Computed values

HfNbGa₄ in Pmmm, cell parameters taken from HfVGa₄ by DFT-PBE -> mean distance to the nearest neighbour 2.625 Å, mean distance from the Nb site to its 14 nearest neighbours 2.935 Å
NaAgCl₂ in P4/mmm, +2.4% biaxial strain in (110), no Poisson relaxation by DFT-PBEsol -> mean distance to the nearest neighbour 2.752 Å, shortest distance from Na to its first shell of neighbours 2.752 Å, longest distance from Na to its first shell of neighbours 2.818 Å
BePTe₃, atomically thin sheet by DFT-PBEsol -> mean distance to the nearest neighbour 2.455 Å, height between the outermost atoms 3.330 Å, lattice constant a 6.559 Å, mean distance from the Te site to its first shell of neighbours 2.465 Å
WMo3O12, sheet, +2% uniaxial strain in its plane, at right angles to a shortest lattice vector, other dimensions held by DFT-r2SCAN -> mean distance to the nearest neighbour 1.801 Å, height between the outermost atoms 6.303 Å, shortest distance from O to its first shell of neighbours 1.662 Å, longest distance from O to its first shell of neighbours 1.966 Å
Hg2SbI in P3m1, on the lattice of Hg2AsI by DFT-PBEsol -> mean distance to the nearest neighbour 2.797 Å, mean distance from the Sb site to its 6 nearest neighbours 2.842 Å
FeNbS₄ in P6̄m2, +4.5% biaxial strain in (0001), no Poisson relaxation by rev-vdW-DF2 -> mean distance to the nearest neighbour 2.412 Å, shortest distance from S to its first shell of neighbours 2.329 Å, longest distance from S to its first shell of neighbours 2.494 Å
Ge₃C in P3m1, [11̄00], [0001] shear strain component = +1.5% by DFT-PBEsol -> mean distance to the nearest neighbour 2.116 Å, shortest distance from Ge to its first shell of neighbours 1.981 Å, longest distance from Ge to its first shell of neighbours 2.455 Å
Ag₃Cu₂NiSn₂ in Amm2, -2.25% biaxial strain in (010), no Poisson relaxation by DFT-PBEsol -> mean distance to the nearest neighbour 2.665 Å, shortest distance from Cu to its first shell of neighbours 2.612 Å, longest distance from Cu to its first shell of neighbours 3.042 Å
Ga₃AlN₄ in P4̄3m, +3% biaxial strain in (110), no Poisson relaxation by DFT (LDA) -> mean distance to the nearest neighbour 1.935 Å, shortest distance from Ga to its first shell of neighbours 1.960 Å, longest distance from Ga to its first shell of neighbours 1.982 Å
SnO₂ (tin dioxide) in P6₂22, cell parameters taken from TiO₂ by DFT-r2SCAN -> mean distance to the nearest neighbour 1.895 Å, mean distance from the Sn site to its 4 nearest neighbours 1.895 Å
Co4GeSi3 in R3, +1.5% uniaxial strain along [0001], other dimensions held by DFT-PBEsol -> mean distance to the nearest neighbour 2.324 Å, shortest distance from Ge to its first shell of neighbours 2.374 Å, longest distance from Ge to its first shell of neighbours 2.771 Å
TiWO₅ in Pmn2₁, +1% biaxial strain in (001), no Poisson relaxation by DFT-PBEsol -> mean distance to the nearest neighbour 1.814 Å, shortest distance from O to its first shell of neighbours 1.698 Å, longest distance from O to its first shell of neighbours 2.010 Å
HfZrTi₂Si₄ in Pm, +3.6% biaxial strain in (001), no Poisson relaxation by DFT-PBEsol -> mean distance to the nearest neighbour 2.596 Å, shortest distance from Hf to its first shell of neighbours 2.713 Å, longest distance from Hf to its first shell of neighbours 2.856 Å
ZrN (zirconium nitride) in P6₃/mmc, -1.5% biaxial strain in (0001), no Poisson relaxation by DFT-PBE -> mean distance to the nearest neighbour 2.277 Å, shortest distance from N to its first shell of neighbours 2.277 Å, longest distance from N to its first shell of neighbours 2.277 Å
HgCdSeTe in Amm2, cell parameters taken from HgZnSeTe by DFT-PBEsol -> mean distance to the nearest neighbour 2.772 Å, mean distance from the Cd site to its first shell of neighbours 2.729 Å
Au₂SrSnO₄ in P3̄m1 by DFT (LDA) (remark: doubtful) -> mean distance to the nearest neighbour 2.055 Å, lattice constant a 3.505 Å, lattice constant c 12.30 Å